We ran DD-RSH-CAM on lead on the germanium site (Pb_Ge) in ordered GeSe₀.₇₅S₀.₂₅ (space group P1̄, #2) (chemically ordered alloy, 2i lattice site, coordination shell of 1 S and 2 Se with mean radius 2.53 Å) and found that its distance between Pb and its nearest neighbor S in the 0 charge state is 2.76 Å and its off-centre displacement of the Pb atom at charge 0 is 0.27 Å.